First-principles data

formula & system & method & remark & result \\
\hline
Cl ligand transfer (C5H5)TiCl3(a) + AlCl₃(a) → (C5H5)TiCl2(a) + AlCl₄(a) on the (110) face of Al₃Ti terminated by aluminum & - & harmonic transition-state theory on r2SCAN+rVV10//rev-vdW-DF2 & the same calculation in rev-vdW-DF2 missed its lab check on barriers; may include the slab's own magnetism; a lower path, on which other bonds change too, may exist & lg(k$_f$/s⁻¹) at 200 °C, site-normalised, unit coverages 4.6; lg(k$_f$/s⁻¹) at 300 °C, site-normalised, unit coverages 5.8; lg(k$_f$/s⁻¹) at 400 °C, site-normalised, unit coverages 6.6; log10 of the reverse reaction rate per site in s⁻¹ at unit coverages and 300 °C 2.6 \\
gas-phase reaction Ru(dmbd)(CO)3 → Ru(dmbd)(CO)2 + CO & dmbd: 2,3-dimethylbutadiene & a collision-limit estimate on r2SCAN-D4//PBE0-D3(BJ) with Lindemann falloff & not checked against measurements & common logarithm of an upper bound to k in s⁻¹ at 300 °C, N$_2$ bath gas at 100 Pa 1.7 \\
gaseous ZrH⁻ & anion of: zirconium monohydride & ωB97M-V//ωB97X-D3(BJ) & - & spin degeneracy of the electronic ground state 3 \\
RuOF$_4$* + Si(CH$_3$)$_3$* → RuOF$_3$* + SiF(CH$_3$)$_3$* on Ru(0001) & - & RPBE//rev-vdW-DF2 & no saddle, as the path falls straight to the products; further bonds break past the saddle & activation energy along the proposed path, from separately adsorbed reactants 0.45 eV \\